We ran r2SCAN meta-GGA on Pd5CuAg4 in No. 123 and found that its nearest neighbours (Pd–Cu) is 2.60 Å, its nearest neighbours (Ag–Ag) is 2.82 Å and its nearest neighbours (Pd–Pd) is 2.82 Å. We ran r2SCAN meta-GGA on Mg2Pt2In in P4/mbm and found that its calculated band gap with spin-orbit coupling is 0.00 eV. We ran r2SCAN+rVV10 on SrNiBi3 in No. 31 and found that its nearest neighbours (Ni–Bi) is 2.57 Å and its nearest neighbours (Sr–Ni) is 3.31 Å. When CaHf4Se8 in R-3m is calculated with r2SCAN+rVV10, the volume is 25.4 Å³/atom. We ran r2SCAN meta-GGA on Pd12PtIn3 in No. 123 and found that its resistivity times mean free path along worst axis is 19.8 ×10⁻¹⁶ Ω m². We ran HSE06 hybrid DFT on Cd2Ga3CrO8 in No. 166 and found that its calculated least direct gap is 3.41 eV. We ran r2SCAN meta-GGA on Pd3CuZn2 in No. 65 and found that its states at the Fermi level per eV per atom of its element (Pd 4d) is 0.20, its states at the Fermi level per eV per atom of its element (Cu 3d) is 0.11 and its states at the Fermi level per eV per atom of its element (Zn 3d) is 0.006. We ran r2SCAN meta-GGA on Mg2Pt3Ge in No. 166 and found that its absorption of a small sphere in water (400 to 700 nm) is 17 μm²/μm³ and its absorption of a small sphere in water (700 to 1350 nm) is 3.9 μm²/μm³. When Ca2PdSi2 in No. 127 is calculated with r2SCAN meta-GGA, the states at the Fermi level per eV per atom of its element (Ca 3d) is 0.22, the states at the Fermi level per eV per atom of its element (Pd 4d) is 0.17 and the states at the Fermi level per eV per atom of its element (Si 3p) is 0.18. When Cs2AuH in Cmcm is calculated with HSE06 hybrid DFT, the calculated band gap is 0.57 eV. We ran r2SCAN meta-GGA on La3Co2In3 in No. 12 and found that its resistivity times mean free path along worst axis is 40.8 ×10⁻¹⁶ Ω m². When LiCa2CoH6 in No. 225 is calculated with r2SCAN meta-GGA, the energy of formation is -0.56 eV/atom. We ran r2SCAN meta-GGA on MnPd4Au in Cmmm and found that its bulk modulus is 165 GPa. We ran r2SCAN meta-GGA on Ni2HfSi in No. 194 and found that its volume is 13.5 Å³/atom. When LaPdAgSn2 in No. 129 is calculated with r2SCAN meta-GGA, the plasma frequency is 4.62 eV, the rms Fermi velocity is 7.19 ×10⁵ m/s, the resistivity times mean free path is 17.4 ×10⁻¹⁶ Ω m², the lowest plasma frequency is 3.78 eV, the highest plasma frequency is 4.99 eV and the resistivity times mean free path along best axis is 14.6 ×10⁻¹⁶ Ω m². We ran r2SCAN meta-GGA on Ba3Pt3Ga8 in No. 71 and found that its plasma frequency is 3.31 eV, its rms Fermi velocity is 6.25 ×10⁵ m/s, its resistivity times mean free path is 29.5 ×10⁻¹⁶ Ω m², its lowest plasma frequency is 2.89 eV, its highest plasma frequency is 3.63 eV and its resistivity times mean free path along best axis is 23.8 ×10⁻¹⁶ Ω m². When SrMnTi(PO4)3 in Cc is calculated with r2SCAN+U, the log moment slope with log volume is 0.09 and the hydrostatic bulk modulus is 103 GPa. We ran r2SCAN+U on RbTl2VF6 in No. 14 and found that its mean Bader charge (Rb) is 0.90 e, its mean Bader charge (Tl) is 0.87 e, its mean Bader charge (V) is 2.11 e and its mean Bader charge (F) is -0.79 e. When CaPtV2O8 in No. 164 is calculated with r2SCAN meta-GGA, the elastic constant (C11) is 157 GPa, the elastic constant (C12) is 87.3 GPa, the elastic constant (C13) is 63.8 GPa, the elastic constant (C33) is 115 GPa, the elastic constant (C44) is 17.1 GPa and the elastic constant (C14) is 12.1 GPa. When double perovskite NaPr2IrO6 is calculated with r2SCAN meta-GGA, the electron mass (at 4° from c) is 5.3 m_e, the electron mass (at 4° from the normal to the bc plane) is 13 m_e and the electron mass (along b) is 32 m_e. When YPd2Ga in No. 62 is calculated with r2SCAN meta-GGA, the reflectance (450 nm) is 49 %, the reflectance (550 nm) is 50 %, the reflectance (633 nm) is 56 % and the reflectance (650 nm) is 56 %. We ran r2SCAN meta-GGA on Zr3IrPd in Cmcm (remark: metallic, and in good metals electrons carry most of the heat) and found that its bulk over shear modulus is 3.96, its longitudinal sound speed is 4.48 km/s, its transverse sound speed is 1.95 km/s, its mean sound speed is 2.20 km/s, its Debye temperature is 245 K and its minimum lattice thermal conductivity is 0.65 W/(m K). We ran r2SCAN meta-GGA on CrMnRu4Ga2 in No. 123 and found that its mean Bader basin volume (Cr) is 9.5 Å³, its mean Bader basin volume (Mn) is 9.8 Å³, its mean Bader basin volume (Ru) is 16.2 Å³ and its mean Bader basin volume (Ga) is 11.0 Å³. When CaCeY2N4 in P2/m is calculated with r2SCAN shifted to the HSE06 gap, the refractive index at 589 nm (along b) is 3.21, the refractive index at 589 nm (at 52° from c) is 3.24 and the refractive index at 589 nm (at 34° from a) is 3.93. When BaTi(PO4)2 in No. 164 is calculated with HSE06 hybrid DFT, the calculated band gap is 4.06 eV. In the lab, BaTi(PO4)2 (phase not stated) shows a band gap of 3.8 eV (298 K). When PuPS4 in No. 2 is calculated with r2SCAN+rVV10 shifted to the HSE06 gap, the calculated onset above band gap is 0.02 eV, the onset of direct absorption at 10 per μm is 4.25 eV, the direct absorption at 589 nm is 0.00 per μm and the efficiency of an ideal solar cell 0.5 μm thick by direct absorption is 7.9 %. When SnNbS2 in No. 194 is calculated with r2SCAN meta-GGA, the mean Bader basin volume (Sn) is 27.5 Å³, the mean Bader basin volume (Nb) is 13.1 Å³ and the mean Bader basin volume (S) is 22.0 Å³. We ran r2SCAN meta-GGA on KGaHfCl6 in No. 163 and found that its r2SCAN gap without the coupling is 3.27 eV. We ran r2SCAN+U on BaMgNiF7 in No. 14 and found that its calculated band gap is 1.29 eV. When beta-diantimony tritelluride in No. 12 is calculated with r2SCAN+rVV10, the resistivity times mean free path along worst axis is 347 ×10⁻¹⁶ Ω m². When CaCoN3 in C2/m is calculated with r2SCAN meta-GGA, the mean electron mass is 8.50 m_e. When Ca2Mg3Au2In in No. 8 is calculated with r2SCAN meta-GGA, the permittivity at 633 nm (ε1) is -6.0 and the permittivity at 633 nm (ε2) is 16.